Computed values

formula, method, remark, ΔE_rxn (species adsorbed separately) [eV]
SiHBr2* dissociation to SiBr2* + H* over Si-terminated HfSi(210) (lattice constants b < c < a), rev-vdW-DF2, not checked against measurements, 0.12
Ti(CH3)Cl* dissociating to TiCl* + CH3* on Si/Ti-terminated C54 TiSi2(131) in the a < b < c axis convention, RPBE//rev-vdW-DF2, this method puts whole depositions too far uphill, 0.83